compound	space group	case	functional	remark	result	measured
RuCoO₃	R3̄	-	r2SCAN+U	-	maximum atomic magnetic moment μ_max 2.47 μB; volume magnetization μ_0M 0.22 T; magnitude of the spin polarisation of the Fermi-level density of states 100 %; ferromagnetic stabilization energy relative to the lowest competing magnetic order -111 meV per magnetic atom	-
AlMnSi	P4/nmm	-	r²SCAN	-	maximum atomic magnetic moment μ_max 2.20 μB; volume magnetization μ_0M 0.60 T; magnitude of the spin polarisation of the Fermi-level density of states 25 %; ferromagnetic stabilization energy relative to the lowest competing magnetic order 21 meV per magnetic atom	-
UAgRbSe₃	Cmcm	-	GGA-PBE	-	maximum atomic magnetic moment μ_max 2.01 μB; volume magnetization μ_0M 0.00 T; magnitude of the spin polarisation of the Fermi-level density of states 0.0 %; ferromagnetic stabilization energy relative to the lowest competing magnetic order -9 meV per magnetic atom	-
Cs2NaGaF6	R-3m	-	r²SCAN	-	cell volume per atom 16.9 Å³/atom	-
PrPb₂I₇	P1̄	-	r2SCAN+rVV10	4f levels left out	calculated minimum direct band gap 2.97 eV	-
PdNbNa₂As₂	Pccm	-	r²SCAN	-	density 5.29 g cm⁻³; cohesive energy 3.67 eV atom⁻¹; electronic density of states at the Fermi level N(E_F) 0.118 per eV per atom	-
Ga₂TiCs₂As₄	P4₂/mcm	-	r²SCAN	-	density 4.79 g cm⁻³; decomposition energy (negative if stable) 3 meV/atom; cohesive energy 3.27 eV atom⁻¹	-
Sr3Pb5	Cmcm	no spin	GGA-PBE	-	density 7.81 g cm⁻³; cohesive energy 2.89 eV atom⁻¹; electronic density of states at the Fermi level N(E_F) 0.46 per eV per atom	-
KMnVO4	R-3	-	r2SCAN+U	-	min(donor d weight at VB edge, acceptor d weight at CB edge) 51 %	-
Cr₂LiO₄	C2/m	-	PBE+U	the magnetic order is undecided	net magnetization 0.71 Bohr magnetons per atom	-
CuLaS₂	P2₁/c	-	r2SCANh	-	calculated minimum direct band gap 2.20 eV; density 5.33 g cm⁻³; decomposition energy (negative if stable) -44 meV/atom	density = 5.3 g/cm³ (monoclinic, single crystal, X-ray density)
Re₂O₇ (perrhenic anhydride)	C2/m	-	r2SCAN+rVV10	-	E_form -1.60 eV atom⁻¹	Re2O7 (P212121): formation enthalpy = -1240.1 kJ/mol (298 K)
VK₂AsO₅	Pm	-	r²SCAN	-	calculated energy band gap 1.64 eV	-
CrAgLiO₄	Cmcm	-	r²SCAN	-	cell volume per atom 12.3 Å³/atom	-
Ba₃Ti₂O₈	P1	-	r²SCAN	-	net magnetization 0.00 Bohr magnetons per atom	-
AlSb	Cmcm	-	GGA-PBE	-	net magnetization 0.00 Bohr magnetons per atom	-
Cr₂Cu₂Sr₃O₅S₂	I4/mmm	-	r²SCAN	-	cell volume per atom 14.1 Å³/atom	-
Sr3MoO6	P21/c	-	GGA-PBE	-	density 5.03 g cm⁻³; cohesive energy 5.61 eV atom⁻¹	-
AuYGe	P6₃mc	-	r²SCAN	-	density 9.48 g cm⁻³; decomposition energy (negative if stable) -98 meV/atom; cohesive energy 4.73 eV atom⁻¹; electronic density of states at the Fermi level N(E_F) 0.13 per eV per atom	-
Gd₃NCl₆	P1̄	-	r2SCAN+rVV10	-	density 4.75 g cm⁻³; decomposition energy (negative if stable) 36 meV/atom; cohesive energy 5.09 eV atom⁻¹	-
CsVO2F2	Amm2	-	r²SCAN	-	density 4.39 g cm⁻³; decomposition energy (negative if stable) 14 meV/atom; cohesive energy 4.98 eV atom⁻¹	-
YCd₄O₁₀B₃	Cm	-	r²SCAN	-	E_form -2.25 eV atom⁻¹	-
CdBiSbO₆	P312	-	r2SCAN+rVV10	-	density 7.48 g cm⁻³; decomposition energy (negative if stable) 75 meV/atom; cohesive energy 3.95 eV atom⁻¹	-
CaMnNH	R-3m	-	r2SCAN+rVV10	-	cell volume per atom 12.5 Å³/atom	-
ZnRu₂Nb	P4/mmm	-	r²SCAN	-	E_form -0.32 eV atom⁻¹	-
lautite (CuAsS)	Pnma	-	r²SCAN	-	density 4.90 g cm⁻³; decomposition energy (negative if stable) -24 meV/atom; cohesive energy 3.48 eV atom⁻¹	CuAsS (lautite, Pna21): density = 4.9 g/cm³
VFe₂O₅	C2/c	-	PBE+U	-	calculated energy band gap 1.18 eV	-
TcFe₂O₃Cl₄	Immm	-	r2SCAN+U+rVV10	-	density 3.84 g cm⁻³; decomposition energy (negative if stable) 53 meV/atom	-
AuRbTe	Pmma	-	HSE	-	calculated energy band gap 1.53 eV	-
RbSmC₂O₆	C2/c	-	r2SCAN+rVV10	-	cell volume per atom 13.8 Å³/atom	-
NiCeBC	P4/nmm	-	GGA-PBEsol	-	energy to promote an f electron to empty band states (Hubbard-I limit) 0.5 eV	-
TiCo₂Cl₇	P2/c	-	r2SCAN+U+rVV10	-	cell volume per atom 25.7 Å³/atom	-